LAK predicts that NaCuBi2O2Se2 in P-4m2, no. 115 has a formation energy from the elements of -0.85 eV per atom.
GGA-PBEsol predicts that Zn2V3MnO8 in R-3m, no. 166 (-1.5% biaxial strain in the (0001) plane) has a strain along the (0001) plane normal of 1.231 %.
HSE predicts that AlSn2TaO6 in Fm-3m, no. 225 (on the lattice of ScSn2TaO6) has a calculated lowest direct band-gap energy E_dir of 2.940 eV and a median optical excitation energy of 6.076 eV.
r²SCAN predicts that Ag2MnGaSe4 in Ama2, no. 40 has an average DOS within approximately ±0.4 eV of the Fermi level of 0.385 states/eV per atom, a spin polarization around the Fermi energy of 38.84 % and a maximum site-projected spin moment of 4.233 μB.